Simulation summary

formula, space group, system, method, remark, result
Sc5IrIn4(105) slab, "P4/mmm, No. 123", terminated by Sc over Sc3IrIn4, r2SCAN meta-GGA, -, half the trace of the surface stress tensor (tensile positive) 1.6 N/m
MgCd3O4, Pmmm, V on Mg's site, r2SCAN with HSE06 band edges, "further charges may be stable; Its formation energy is below zero at every Fermi level, so either the crystal takes up this defect in bulk, or a competing phase that would limit it isn't listed", number of unpaired electrons (q = +3) 0.00; number of unpaired electrons (q = +2) 1
MnGeO3 ilmenite(10-11) slab, -, terminated by O over Ge, r2SCAN+U, -, unoccupied surface-state depth (Ec − Ess) 0.17 eV; half the trace of the surface stress tensor (tensile positive) 0.5 N/m
Mg4TeSe3, R3m, "Mn on Mg's site, site 3a at 0 0 0", r2SCAN+rVV10 with HSE06 band edges, -, number of unpaired electrons (q = +1) 4; number of unpaired electrons (q = 0) 5
La0.75Y0.25CoO3, "Pnma, No. 62", disordered solid solution, r2SCAN+U, -, volume per atom 12 Å³/atom
corundum (Al2O3), -, substitutional In impurity at the Al site, DD-RSH-CAM, -, (0/2-) defect level above the top of the valence band 8.90 eV; (0/2-) defect level below the bottom of the conduction band 1.16 eV
BiCuO2, "P21/m, No. 11", "substitutional F impurity at the O site, Wyckoff 2e, x = 0.12, y = 0.25, z = 0.7", HSE06 hybrid DFT, -, (+/-) defect level above the top of the valence band 1.64 eV; (+/-) defect level below the bottom of the conduction band 0.19 eV
CoSi3P3(102) slab, "P21, No. 4", terminated by Si over P, r2SCAN meta-GGA, -, "shift of the outer Si atoms toward the vacuum, relative to the slab midplane -0.36 Å"